According to PET-OMat-S (machine-learned potential), a neutral vacant Te site in trigonal ZrPtSe₂Te₂ (space group #164) (24-atom supercell, referenced to the pure elements) (remark: doubtful: it includes the strain energy of another functional's geometry) has a formation enthalpy of 1.39 eV.

According to DFT-r2SCAN, a neutral Mn antisite on the Co site in rhombohedral Mn₄Co₃ (space group #148) (supercell of 28 atoms, under cobalt-rich conditions) has a formation enthalpy of 1.20 eV.

At the TM level, a neutral Au antisite on the Zr site in monoclinic MgZrAu₆ (space group #12) (32-atom supercell, referenced to the pure elements) (remark: doubtful: it includes the strain energy of another functional's geometry) shows a formation enthalpy of 2.11 eV.

At the DFT-r2SCAN level, a neutral vacant Hf site (15-fold site) in trigonal Hf₅Mo₅Ge₆ (space group #150) (32-atom supercell, referenced to the pure elements) shows a formation enthalpy of 2.58 eV.

At the SevenNet-0 (machine-learned potential) level, a neutral vacant Ta site (site 2 of 3) in hexagonal Ta₄NbVN₆ (space group #174) (36-atom supercell, referenced to the pure elements) shows a formation enthalpy of 2.90 eV.

At the DFT-r2SCAN level, a neutral O interstitial defect in rhombohedral PtCu₆ (space group #148) (supercell of 28 atoms, under copper-rich conditions) shows a formation enthalpy of 0.03 eV.

According to MACE-MPA-0 (machine-learned potential), a neutral vacant Zn site (site 1 of 2) in orthorhombic Sr₂AuZn₃ (space group #69) (36-atom supercell, referenced to the pure elements) has a formation enthalpy of 0.64 eV.

According to SevenNet-0 (machine-learned potential), a neutral vacant Si site in triclinic Zn₂GeSi₂O₈ (space group #2) (26-atom supercell, referenced to the pure elements) has a formation enthalpy of 11.92 eV.